- trinickel aluminide (Ni₃Al) in Pm3̄m, bound I–vacancy pair, with the vacancy on the Al site,, I coordinated by 12 Ni: DFT (r2SCAN) (remark: run without spin, though r2SCAN would give the crystal moments) shortest I-Ni interatomic distance 2.56 Å, off-center displacement of I from the vacancy at the nearest ideal Al site 0.00 Å